Simulation summary

Compound & Case & Theory & Remark & C_Q(¹⁷O) [MHz] \\
\hline
non-crystalline Ga$_{2}$O$_{3}$ & O atom (bonded to 3 Ga; 3.79 Å from the defect) at an O vacancy holding one H (charge +1; as H on metal; the missing O was bonded to 3 Ga; nearest metals Ga at 1.6 Å, Ga at 2.8 Å, Ga at 3.0 Å, Ga at 3.1 Å and Ga at 3.3 Å) & HSE06 on r2SCAN geometries & such values missed their lab check; a learned potential made the glass & 3.97 \\